Calculated properties

[DD-RSH-CAM] ordered AlSb0.75As0.25 (P-43m), N_{Sb}, an ordered alloy (remark: this charge state isn't settled): N–Al nearest-neighbour bond length for charge -1 = 2.00 angstrom, off-center displacement of N (charge state -1) = 0.03 angstrom
[transition-state theory on PBEsol] isolated indium adatom supported on monolayer hexagonal BN (remark: the same calculation in r2SCAN+rVV10 missed its lab check on barriers; the prefactor is assumed, and may be tenfold off; only a scale, as the barrier is under 3 kT): Γ_hop per path in the easiest direction at 25 °C = 3.5e+12 s⁻¹, Γ_hop per path in the easiest direction at 100 °C = 4.9e+12 s⁻¹, Γ_hop per path in the easiest direction at 250 °C = 7.8e+12 s⁻¹, Γ_hop per path in the easiest direction at 400 °C = 1.1e+13 s⁻¹
[HISS] near-interface V_P-F defect in an Al2O3/In-terminated InP(001) stack, 2.0 Å into the InP from interface 1, the upper cation-terminated (001) face of InP against Al2O3 (remark: one site in one model; shallow levels aren't counted; includes a wider rearrangement of the stack; its depth differs with its charge): lowest-energy charge state with the Fermi level at the InP valence band edge = 2 e, stable charge state at the CBM of InP = 0.00 e
[HSE06] diamond cubic Si (Fd-3m), Se on Si's site next to interstitial H, charge 0, spin 1/2, about C3v symmetry, nucleus: Si with 3 Si at 2.34 to 2.35 Å and 1 Se at 2.45 Å, with the most spin, mean of 3 alike (remark: the cell is far too small for this state): net spin within the atom's Voronoi cell = 0.083 electrons, net s-electron spin within the atom's projector augmented-wave sphere = 0.003 electrons, p contribution to the site's PAW-sphere spin magnetisation = 0.025 electrons, integrated d spin density inside the atomic PAW sphere = 0.001 electrons
[LDA] Be/Ge co-doped zinc-blende GaN (4.17% Be and 4.17% Ge, as fractions of cation sites), stress-free, one quasi-random Ga44Be2Ge2N48 cell (remark: not checked against measurements): a-axis lattice parameter = 4.435 angstrom
[r2SCAN] V_O–F complex near the SiO2/GaN(1-100) interface, 0.7 Å into the amorphous SiO2 from interface 1 (remark: one site in one model; not checked against measurements): passivation energy referenced to molecular F2 (negative = exothermic, E_F at mid-gap of GaN) = -4.92 eV, energy of passivation by HF with release of 1/2 H2 (exothermic if negative), Fermi level at mid-gap of GaN = -2.10 eV
[r²SCAN on HSE06 geometries] zinc-blende InP (F-43m), Ga on P's site, charge -1, spin 1/2, about C1 symmetry, nucleus: P with 4 In at 2.56 to 2.58 Å, 4.21 Å from the atom with the most spin: net spin within the atom's Voronoi cell = 0.067 electrons
[optB86b-vdW on r²SCAN geometries] Ta4N5 (I4/m), Be in solid solution, rich limits set by the pure elements or spontaneous vacancies, ignoring other compounds (remark: not checked against measurements; this route is in doubt): equilibrium interstitial diffusion activation energy Q in the Ta-rich limit, measured from its lowest-energy site = 4.74 eV, equilibrium interstitial diffusion activation energy Q in the N-rich limit, measured from its lowest-energy site = 6.39 eV